1. Zn2C [Fm-3m]: r²SCAN onset of strong absorption (10 per μm) 1.679 eV, reflectance at 589 nm 39.34 %, extinction coefficient at 589 nm 1.002, refractive index at 193 nm 2.160, extinction coefficient at 193 nm 2.696
2. YS2 [Immm]: revTPSS onset of strong absorption (10 per μm) 3.078 eV, reflectance at 589 nm 24.61 %, refractive index at 589 nm 2.957, extinction coefficient at 589 nm 0.176, refractive index at 193 nm 2.106, extinction coefficient at 193 nm 1.827
3. AlGaSSe2 [Imm2], 1 + 1 superlattice: GGA-PBEsol onset of strong absorption (10 per μm) 3.230 eV, reflectance at 589 nm 22.16 %, refractive index at 589 nm 2.770, extinction coefficient at 589 nm 0.146, refractive index at 193 nm 1.993, extinction coefficient at 193 nm 2.223
4. Rb2Sn2AsBi [P3m1]: GGA-PBEsol onset of strong absorption (10 per μm) 1.182 eV, reflectance at 589 nm 41.54 %, refractive index at 589 nm 3.736, extinction coefficient at 589 nm 1.771, refractive index at 193 nm 0.844, extinction coefficient at 193 nm 1.647
5. PbSeS [P2/m], 1 + 1 superlattice: r²SCAN onset of strong absorption (10 per μm) 1.167 eV, reflectance at 589 nm 30.89 %, refractive index at 589 nm 3.333, extinction coefficient at 589 nm 0.718, refractive index at 193 nm 1.546, extinction coefficient at 193 nm 1.762
6. CaMgPN3 [Cm], 2 + 2 superlattice: r²SCAN onset of strong absorption (10 per μm) 4.630 eV, reflectance at 589 nm 13.14 %, refractive index at 589 nm 2.137, extinction coefficient at 589 nm 0.000, refractive index at 193 nm 2.525, extinction coefficient at 193 nm 0.837
7. KNbO3 [P4mm]: DD-RSH-CAM onset of strong absorption (10 per μm) 4.822 eV, reflectance at 589 nm 12.94 %, refractive index at 589 nm 2.123, extinction coefficient at 589 nm 0.000, refractive index at 193 nm 2.817, extinction coefficient at 193 nm 1.066; vs experimental value: KNbO3 (Amm2): refractive index = 2.3
8. LaGaTeSe [Pm], 4 + 4 superlattice: HSE onset of strong absorption (10 per μm) 2.152 eV, reflectance at 589 nm 40.72 %, refractive index at 589 nm 4.500, extinction coefficient at 589 nm 0.341, refractive index at 193 nm 1.360, extinction coefficient at 193 nm 2.418
9. Sr2MnZnO2SeS [P3m1], 1 + 1 superlattice: r²SCAN onset of strong absorption (10 per μm) 3.907 eV, reflectance at 589 nm 15.66 %, refractive index at 589 nm 2.309, extinction coefficient at 589 nm 0.043, refractive index at 193 nm 2.343, extinction coefficient at 193 nm 1.288
10. Zr2HfGeO8 [P-1], 2 + 2 superlattice: DD-RSH-CAM onset of strong absorption (10 per μm) 7.163 eV, reflectance at 589 nm 11.13 %, refractive index at 589 nm 2.001, extinction coefficient at 589 nm 0.000, refractive index at 193 nm 2.370, extinction coefficient at 193 nm 0.000
11. GeSe2 [I-42d]: r²SCAN onset of strong absorption (10 per μm) 2.499 eV, reflectance at 589 nm 27.24 %, refractive index at 589 nm 3.183, extinction coefficient at 589 nm 0.002, refractive index at 193 nm 1.978, extinction coefficient at 193 nm 1.849; vs experimental value: GeSe2 (phase not stated): refractive index = 2.65 (at 589 nm, least principal value)
12. SnSiO4 [Cmmm]: DD-RSH-CAM onset of strong absorption (10 per μm) 7.425 eV, reflectance at 589 nm 7.577 %, refractive index at 589 nm 1.760, extinction coefficient at 589 nm 0.000, refractive index at 193 nm 1.978, extinction coefficient at 193 nm 0.004
13. Ag4Si2TeSSe4 [Cm], 1 + 1 superlattice: B3PW91 onset of strong absorption (10 per μm) 2.951 eV, reflectance at 589 nm 23.12 %, refractive index at 589 nm 2.852, extinction coefficient at 589 nm 0.000, refractive index at 193 nm 2.191, extinction coefficient at 193 nm 1.686
14. Ge [P43212]: r²SCAN onset of strong absorption (10 per μm) 1.343 eV, reflectance at 589 nm 59.37 %, refractive index at 589 nm 6.150, extinction coefficient at 589 nm 3.070, refractive index at 193 nm 0.955, extinction coefficient at 193 nm 2.539; vs experimental value: Ge (amorphous): refractive index = 4 (long-wavelength limit)
15. NaLiSc2S4 [P3m1], 1 + 1 superlattice: r²SCAN onset of strong absorption (10 per μm) 2.864 eV, reflectance at 589 nm 22.43 %, refractive index at 589 nm 2.800, extinction coefficient at 589 nm 0.000, refractive index at 193 nm 1.764, extinction coefficient at 193 nm 1.675
16. Rb2Pb2AsBi [P3m1]: AM05 onset of strong absorption (10 per μm) 1.042 eV, reflectance at 589 nm 39.19 %, refractive index at 589 nm 3.510, extinction coefficient at 589 nm 1.659, refractive index at 193 nm 0.778, extinction coefficient at 193 nm 1.425
17. CsLaCdS3 [Cmcm]: TPSS onset of strong absorption (10 per μm) 3.428 eV, reflectance at 589 nm 17.35 %, refractive index at 589 nm 2.428, extinction coefficient at 589 nm 0.000, refractive index at 193 nm 2.047, extinction coefficient at 193 nm 1.440
18. InS [Pnnm]: r2SCAN+D4 onset of strong absorption (10 per μm) 2.361 eV, reflectance at 589 nm 31.12 %, refractive index at 589 nm 3.519, extinction coefficient at 589 nm 0.111, refractive index at 193 nm 1.834, extinction coefficient at 193 nm 1.862
19. Ba2CPNBr2 [Cm]: GGA-PBEsol onset of strong absorption (10 per μm) 2.861 eV, reflectance at 589 nm 16.48 %, refractive index at 589 nm 2.366, extinction coefficient at 589 nm 0.000, refractive index at 193 nm 2.096, extinction coefficient at 193 nm 0.987
20. SrPbH2O2ClBr [P3m1], 1 + 1 superlattice: DD-RSH-CAM onset of strong absorption (10 per μm) 6.505 eV, reflectance at 589 nm 8.030 %, refractive index at 589 nm 1.791, extinction coefficient at 589 nm 0.000, refractive index at 193 nm 2.548, extinction coefficient at 193 nm 0.049
21. LaYZn2As2O2 [P4mm], 1 + 1 superlattice: DD-r2SCANH onset of strong absorption (10 per μm) 3.115 eV, reflectance at 589 nm 27.86 %, refractive index at 589 nm 3.235, extinction coefficient at 589 nm 0.036, refractive index at 193 nm 1.392, extinction coefficient at 193 nm 2.105
22. PbS2 [Pnnm]: HSE onset of strong absorption (10 per μm) 1.935 eV, reflectance at 589 nm 28.30 %, refractive index at 589 nm 3.097, extinction coefficient at 589 nm 0.701, refractive index at 193 nm 1.877, extinction coefficient at 193 nm 1.534
23. cubic LaAlO3: GGA-PBEsol onset of strong absorption (10 per μm) 4.670 eV, reflectance at 589 nm 15.23 %, refractive index at 589 nm 2.280, extinction coefficient at 589 nm 0.000, refractive index at 193 nm 2.499, extinction coefficient at 193 nm 0.599; vs experimental value: LaAlO3 (R-3c): refractive index = 2 (single crystal, at 611 nm)
24. K2ScInO4 [P-3m1], 1 + 1 superlattice: DD-RSH-CAM onset of strong absorption (10 per μm) 6.363 eV, reflectance at 589 nm 7.978 %, refractive index at 589 nm 1.787, extinction coefficient at 589 nm 0.000, refractive index at 193 nm 2.206, extinction coefficient at 193 nm 0.184
25. GeS2 [P42/nmc]: r2SCAN+D3(BJ) onset of strong absorption (10 per μm) 3.728 eV, reflectance at 589 nm 21.60 %, refractive index at 589 nm 2.734, extinction coefficient at 589 nm 0.078, refractive index at 193 nm 2.256, extinction coefficient at 193 nm 1.940; vs experimental value: GeS2 (amorphous): refractive index = 2.2 (at 589 nm)
26. Sc2AlGaN4 [Pm], 1 + 1 superlattice: HSE onset of strong absorption (10 per μm) 4.835 eV, reflectance at 589 nm 17.76 %, refractive index at 589 nm 2.457, extinction coefficient at 589 nm 0.000, refractive index at 193 nm 3.239, extinction coefficient at 193 nm 1.719
27. Mg2C3 [C2/m]: r²SCAN onset of strong absorption (10 per μm) 3.067 eV, reflectance at 589 nm 25.45 %, refractive index at 589 nm 3.036, extinction coefficient at 589 nm 0.000, refractive index at 193 nm 1.410, extinction coefficient at 193 nm 1.115
28. 3R-CuScO2: TASK onset of strong absorption (10 per μm) 3.208 eV, reflectance at 589 nm 15.71 %, refractive index at 589 nm 2.313, extinction coefficient at 589 nm 0.000, refractive index at 193 nm 1.979, extinction coefficient at 193 nm 0.257
29. RbKO2 [Aem2], 1 + 1 superlattice: r²SCAN onset of strong absorption (10 per μm) 3.664 eV, reflectance at 589 nm 6.528 %, refractive index at 589 nm 1.686, extinction coefficient at 589 nm 0.000, refractive index at 193 nm 1.844, extinction coefficient at 193 nm 0.241
30. AgScS2 [I-42d]: r²SCAN onset of strong absorption (10 per μm) 2.774 eV, reflectance at 589 nm 22.82 %, refractive index at 589 nm 2.829, extinction coefficient at 589 nm 0.000, refractive index at 193 nm 1.826, extinction coefficient at 193 nm 1.186
31. Sr2MnZnO2Se2 [P3m1]: N12-SX (remark: doubtful: the result may have an error that comes from the set-up or the analysis) onset of strong absorption (10 per μm) 4.314 eV
32. BaPbTi2O6 [P4mm], 1 + 1 superlattice: mBEEF (remark: doubtful: it relaxed to a cell whose proportions differ from the given one's by over 8%) onset of strong absorption (10 per μm) 3.602 eV, reflectance at 589 nm 18.15 %, refractive index at 589 nm 2.485, extinction coefficient at 589 nm 0.000, refractive index at 193 nm 2.525, extinction coefficient at 193 nm 1.566